r2SCAN+rVV10 gives K1 Mo3 Te3 [P6₃/m] a formation energy of -0.57 eV per atom. r2SCAN meta-GGA predicts that BaB2C6 [P6/mmm] has a formation energy of -0.25 eV per atom. DFT (PBEsol) gives H1 Mo2 N1 [R-3m] a formation energy of -0.37 eV per atom. r2SCAN meta-GGA predicts that Ca3 Ga5 Zn6 [Immm] has a formation energy of -0.38 eV per atom. r2SCAN+rVV10 predicts that Al1 Rb1 Si1 Te4 [C2/c] has a formation energy of -0.53 eV per atom. r2SCAN meta-GGA predicts that H4 Li1 Pd4 [I4/m] has a formation energy of -0.21 eV per atom. r2SCAN+rVV10 gives I2 Sn1 [P-3m1] a formation energy of -0.52 eV per atom. Experimentally, I2 Sn1 (C2/m) has a formation enthalpy of -34.4 kcal/mol (298 K). r2SCAN meta-GGA gives Ir2 Li1 Zr1 [P6₃/mmc] a formation energy of -0.45 eV per atom.